CNSeI (space group Cmc21) by r²SCAN+D4 -> net magnetization 0.00 μB/atom
Lu4Hf4Ni2Al9 (space group P-6m2) by r²SCAN -> cell volume per atom 18.2 Å3/atom
orthorhombic thorium dinitride (ThN2) (space group #71) by r²SCAN -> formation enthalpy -1.19 eV per atom
orthorhombic Sr2Lu2S5 (strontium lutetium sulfide) (space group #38) by r²SCAN+rVV10 (remark: the crystal is unstable) -> decomposition energy for release of solid S 2.36 eV per S atom
trigonal GdCu3S3 (gadolinium copper sulfide) (space group #162) by GGA-PBE -> formation enthalpy -0.87 eV per atom
monoclinic Nb2Br7F3 (space group #5), start: r²SCAN by G0W0@r²SCAN -> lowest direct QP gap from one-shot GW starting from r2SCAN 3.77 eV, Eg,dir − Eg (G0W0 on r2SCAN) 0.03 eV
monoclinic ordered Hf0.5Zr0.5S2 (space group #10) by r²SCAN+rVV10 -> crystallographic density Dx 4.87 g/cm^3, cohesive energy (E_coh) 5.96 eV per atom
tetragonal Ag2HgGeTe4 (space group #121) by r²SCAN -> formation enthalpy -0.12 eV per atom